First-principles data

amorphous InGaZnO4 generated with a cooling rate of 3 K/ps, Zn atom (bonded to 4 O at 1.91 to 2.01 Å) (the higher in coupling of 2 such), quenched, defect-free, sample ID 8
functional: LAK on r2SCAN geometries
remark: such values missed their lab check; a learned potential made the glass
C_Q(⁶⁷Zn): 17.2 MHz

non-crystalline In-Zn oxide of metal composition In:Zn = 1:5, Zn atom (bonded to 4 O at 1.93 to 2.10 Å), quenched, defect-free, sample ID 2
functional: HSE06 on r2SCAN geometries
remark: such values missed their lab check; a learned potential made the glass; the sign means little, as η is near 1
C_Q(⁶⁷Zn): -17.1 MHz

non-crystalline Ga-Zn oxide of metal composition Ga:Zn = 2:1, Zn atom (bonded to 4 O at 1.92 to 2.23 Å), quenched, defect-free, sample ID 1
functional: r²SCAN
remark: such values missed their lab check; a learned potential made the glass
C_Q(⁶⁷Zn): 28.3 MHz
quadrupolar asymmetry parameter η_Q: 0.43

amorphous In-Ga-Zn-O (In:Ga:Zn = 1:1:2), Zn atom (bonded to 4 O at 1.89 to 2.05 Å), quenched, defect-free, sample ID 6
functional: LAK on r2SCAN geometries
remark: such values missed their lab check; a learned potential made the glass
C_Q(⁶⁷Zn): -17.5 MHz

non-crystalline Ga-Zn oxide of metal composition Ga:Zn = 1:1, Zn atom (bonded to 4 O; 2.68 Å from the defect) at an O vacancy holding two H (charge +2; as one H on metal and a hydroxyl; the missing O was bonded to 2 Ga and 1 Zn; nearest metals Ga at 1.7 Å, Ga at 2.1 Å, Zn at 2.2 Å, Zn at 3.3 Å and Zn at 3.5 Å)
functional: HSE06 on r2SCAN geometries
remark: such values missed their lab check; a learned potential made the glass
C_Q(⁶⁷Zn): -24.8 MHz

amorphous In-Ga-Zn-O (In:Ga:Zn = 5:1:6), Zn atom (bonded to 5 O; 3.77 Å from the defect) at an O vacancy (charge 0; the missing O was bonded to 2 In and 1 Ga; nearest metals Ga at 1.5 Å, In at 1.8 Å, Zn at 3.2 Å, In at 3.3 Å and Zn at 3.4 Å)
functional: HSE06 on r2SCAN geometries
remark: such values missed their lab check; a learned potential made the glass; includes a lasting rearrangement of the glass
C_Q(⁶⁷Zn): 11.3 MHz

non-crystalline In-Zn oxide of metal composition In:Zn = 1:1, Zn atom (bonded to 4 O; 3.90 Å from the defect) at interstitial H (charge -1; as a hydroxyl; nearest metals Zn at 2.7 Å, In at 2.7 Å, In at 2.8 Å, Zn at 2.8 Å and In at 3.0 Å)
functional: HSE06 on r2SCAN geometries
remark: such values missed their lab check; a learned potential made the glass; it may ionize in a larger cell; metals trap two of the electrons, and in HSE06 such forms are almost never as stable as charge +1; includes a lasting rearrangement of the glass
C_Q(⁶⁷Zn): 24.3 MHz

amorphous In-Ga-Zn-O (In:Ga:Zn = 3:1:1), Zn atom (bonded to 4 O; 3.27 Å from the defect) at an O vacancy holding two H (charge 0; as two H on metals; the missing O was bonded to 3 In and 1 Ga; nearest metals Ga at 1.8 Å, In at 2.3 Å, In at 2.7 Å, In at 2.7 Å and In at 3.4 Å)
functional: HSE06 on r2SCAN geometries
remark: such values missed their lab check; a learned potential made the glass
C_Q(⁶⁷Zn): 29.3 MHz